We ran DFT-r2SCAN on CaNi2As2 (No. 129) (-1.5% (001) biaxial strain) (remark: doubtful: the k-mesh, or the interpolation on it, may be too coarse) and found that its electronic DOS in a window of about ±0.2 eV centered on the Fermi energy is 0.572 states/eV per atom. We ran BEEF-vdW on YPd5Te (P4/mmm) and found that its electronic DOS in a window of about ±0.2 eV centered on the Fermi energy is 0.431 states/eV per atom. We ran DFT-PBEsol on Mn6ZnSnN2 (No. 123) (under uniaxial strain of +3% in the [100] direction, other dimensions fixed) and found that its electronic DOS in a window of about ±0.2 eV centered on the Fermi energy is 0.809 states/eV per atom, its spin polarisation of the electronic states near the Fermi level is -25.08 %, its highest spin magnetic moment among all atomic sites is 1.206 μ_B, its strain-induced change in total energy is 12.84 meV per atom and its uniaxial tensile stress (negative in compression) is 11.85 GPa. We ran LAK on InAl3N2As2 (Cm) (remark: doubtful: the average over energy may be far from the value at the Fermi level itself, and can even change the other way) and found that its electronic DOS in a window of about ±0.2 eV centered on the Fermi energy is 0.028 states/eV per atom. When NpSb (Fm-3m) is measured, the ordered moment is 2.5 μB (NaCl type, for Np). When NpSb (No. 225) is calculated with HSE12s, the electronic DOS in a window of about ±0.2 eV centered on the Fermi energy is 0.992 states/eV per atom, the spin polarisation of the electronic states near the Fermi level is 78.89 % and the highest spin magnetic moment among all atomic sites is 3.529 μ_B. When TaW4Cr4 (I4/mmm) is calculated with DFT-PBEsol, the electronic DOS in a window of about ±0.2 eV centered on the Fermi energy is 0.554 states/eV per atom. We ran TM on In2Sn7 (No. 162) (-0.5% (0001) biaxial strain) and found that its electronic DOS in a window of about ±0.2 eV centered on the Fermi energy is 0.452 states/eV per atom. We ran LDA (VWN) on YPtPO (P4/nmm) and found that its electronic DOS in a window of about ±0.2 eV centered on the Fermi energy is 0.369 states/eV per atom. When TiRu2MoN4 (No. 164) is calculated with LAK, the electronic DOS in a window of about ±0.2 eV centered on the Fermi energy is 0.862 states/eV per atom. We ran MS1 on Zr2VS4Te2 (No. 8) and found that its electronic DOS in a window of about ±0.2 eV centered on the Fermi energy is 0.344 states/eV per atom, its spin polarisation of the electronic states near the Fermi level is 56.71 % and its highest spin magnetic moment among all atomic sites is 1.554 μ_B. When NpMn2Si2 (I4/mmm) is calculated with DFT-r2SCAN, the electronic DOS in a window of about ±0.2 eV centered on the Fermi energy is 0.761 states/eV per atom, the spin polarisation of the electronic states near the Fermi level is -20.92 % and the highest spin magnetic moment among all atomic sites is 3.476 μ_B. When Ta2Si (No. 140) is calculated with r2SCAN+SOC, the electronic DOS in a window of about ±0.2 eV centered on the Fermi energy is 0.402 states/eV per atom. When C40 TiSi2 (pressurized to 3 GPa) is calculated with DFT (LDA), the electronic DOS in a window of about ±0.2 eV centered on the Fermi energy is 0.391 states/eV per atom. We ran r2SCAN-L on Cu2GeSe2Te (No. 44) and found that its electronic DOS in a window of about ±0.2 eV centered on the Fermi energy is 0.062 states/eV per atom. We ran DFT-r2SCAN on NiCuPTe2 (Cmc21) (on the lattice of PtCuPTe2) and found that its electronic DOS in a window of about ±0.2 eV centered on the Fermi energy is 0.468 states/eV per atom. We ran r2SCAN-L on Pt3TeSe5 (No. 146) and found that its electronic DOS in a window of about ±0.2 eV centered on the Fermi energy is 0.222 states/eV per atom.